Calculated properties

[DFT-r2SCAN] monoclinic ordered Sn0.6Si0.2Ge0.2 (space group Pm, monoclinic): heat of formation = 0.10 eV atom⁻¹
[MACE-MPA-0 (machine-learned potential)] Cd2Hg3ZnTe6 (space group Cm), (010) surface, 20.2 Å film: surface energy γ = 0.11 J/m^2
[DFT-PBEsol] rhombohedral Al1 Ga1 In2 O6 (space group R3, rhombohedral): CBM effective mass = 0.23 m_0
[PET-OMat-S (machine-learned potential)] In2GaAl2P5 (space group Cm), neutral Al interstitial, 30-atom cell, from the pure elements: E_form = 2.81 eV
[DFT-PBEsol] tetragonal As1 Cu1 P1 Y1 (space group P4/nmm, tetragonal): lattice parameter a = 3.778 Å, c lattice constant = 9.633 Å
[vdW-DF-cx] (001) orthorhombic NiSi surface (space group Pnma, orthorhombic), 11.1 Å slab: workfunction = 4.58 eV [experiment: NiSi (Pnma): work function 4.82 eV]
[DFT-PBE] fluorite-type CoSi2: heat of formation = -0.45 eV atom⁻¹ [experiment: formation enthalpy -102.9 kJ/mol]
[DFT-PBE] tetragonal P1 Pt5 Zn1 (space group P4/mmm, tetragonal), neutral interstitial platinum (Pt(i)), 28-atom supercell: maximum change in position of a host atom = 1.671 Å
[DFT (LDA)] α-Ga2O3 (space group R-3c): calculated max. energy gap near EF = 2.805 eV, calculated energy gap between occupied and unoccupied states = 2.805 eV [experiment: band gap 5.1 eV (α, corundum)]
[DFT (LDA)] Rh (space group Fm-3m), (110) surface, 6.7 Å film (remark: doubtful: it includes the strain energy of another functional's geometry): surface energy γ = 3.00 J/m^2
[r²SCAN+rVV10] trigonal S8 Sn1 Ti3 (space group P-3m1, trigonal), neutral tin antisite on the sulfur site (Sn(S)) (next to 3 Ti), 36-atom supercell (remark: doubtful): density of states within about 0.4 eV of the Fermi energy = 0.372 states/eV per atom
[r²SCAN+rVV10] monoclinic O7 Si2 Sn1 Zn1 (space group C2, monoclinic), substitutional antimony on the silicon site (Sb(Si)), 1/6 substitution: maximum local spin moment = 0.160 Bohr magnetons
[DFT-PBE] (001) rock-salt HfN surface, 9.1 Å slab: density of states within about 0.2 eV of the Fermi energy = 0.450 states/eV per atom
[PBE+D3] tetragonal Al2 In2 K1 Na3 (space group P-4m2, tetragonal): density of states within about 0.4 eV of the Fermi energy = 0.217 states/eV per atom
[DFT (LDA)] (11-20) hexagonal Au2 Ba1 surface (space group P6/mmm, hexagonal), 7.2 Å slab (remark: doubtful: it includes the strain energy of another functional's geometry): surface energy γ = 0.85 J/m^2
[DFT-PBEsol] FeNiB2 (space group C2/m), neutral N interstitial, 24-atom cell, from the pure elements: E_form = 3.68 eV